According to r2SCAN, Ni4CrSe8 (nickel chromium selenide) in F-43m, no. 216 (remark: not the ground state) has a DOS within ~0.4 eV of E_F of 0.545 states/eV per atom, a degree of spin polarisation around E_F of 43.78 % and a highest spin moment of any atom of 3.427 Bohr magnetons.
According to PBEsol, Ta2TiNb12 in I4/m (-2.25% uniaxial strain along [001], other dimensions held) has a DOS within ~0.4 eV of E_F of 1.370 states/eV per atom, an energy difference ΔE with respect to the unstrained lattice of 7.352 meV/atom and a uniaxial stress (+ tensile, − compressive) of -6.191 GPa.
According to MS2, TaWSe5 (tantalum tungsten selenide) in C2/c, no. 15 has a DOS within ~0.4 eV of E_F of 0.597 states/eV per atom.
At the HSE06 level, the Pt-Au-Sn compound Pt9AuSn2 in P4/mmm, no. 123 ((001) in-plane biaxial strain of +3%) shows a DOS within ~0.4 eV of E_F of 0.643 states/eV per atom and an average in-plane stress (tensile positive) of 3.345 GPa.